AgScGeS4 in I-4 was studied in DFT-PBEsol, where its E_form equals -0.77 eV per atom.